Calculated properties

* PdS6Ti2 (space group P-1, No. 2), two-dimensional structure, 3 layers: MS-B86bl calculated band gap 0.42 eV
* Al2Co2Ni3(100) slab (space group C2/m, No. 12), 7.5 Å film: AM05 (remark: doubtful: it includes the strain energy of another functional's geometry) surface energy per unit area 2.77 J/m2
* Cd2Mg2S3Se (space group Cmmm, No. 65), neutral S-site vacancy (VS) (next to 2 Cd and 4 Mg), 32-atom cell, from the pure elements: r²SCAN+D4 defect formation energy 3.99 eV
* NbPd3Zr4(110) slab (space group P4/mmm, No. 123), 9.6 Å film: HSE06 hybrid DFT D(E) averaged from about 0.2 eV below to about 0.2 eV above EF 0.852 states/eV per atom